First-principles data

crystal, case, method, magnetization integrated over the atomic spheres of the MoBr at 16.59 fs [Bohr magnetons], magnetization integrated over the atomic spheres of the MoBr at 34.85 fs [Bohr magnetons], magnetization integrated over the atomic spheres of the MoBr at 54.97 fs [Bohr magnetons], magnetization integrated over the atomic spheres of the MoBr at 77.32 fs [Bohr magnetons], magnetization integrated over the atomic spheres of the MoBr at 101.84 fs [Bohr magnetons], magnetization integrated over the atomic spheres of the MoBr at 132.19 fs [Bohr magnetons]
"molybdenum (110) (clean starting surface, added bromine coverage 1.2 nm⁻²)", "recoil ejection of MoBr from the surface, MoBr incl. shared ligands, outward surface-normal recoil of 9.467 eV (one trajectory), 10 Mo-Mo and 2 Br-Mo surface bonds, Mo 2.09 Å below the top atom, 0.84 nm² cell, 0 K", r²SCAN molecular dynamics, 0.00, 1.25, 2.49, 3.22, 3.47, 3.69